Calculated properties

Ir(111) surface with a 1/4 ML (2×2) oxygen overlayer in fcc hollow sites, surface Ir atom (bonded to 9 Ir, and to Cl of the adsorbate; 1.2 Å below the adsorbate-free surface's top heavy atom; one of 2 alike) beside intact adsorbed TiCl4, 0.98 nm⁻² coverage
functional: r2SCAN+rVV10
min. Ir-Ir bond distance: 2.69 angstrom
maximum bond distance r_max(Ir–Ir): 2.75 angstrom
Ir–Cl bond length to the adsorbate: 2.40 angstrom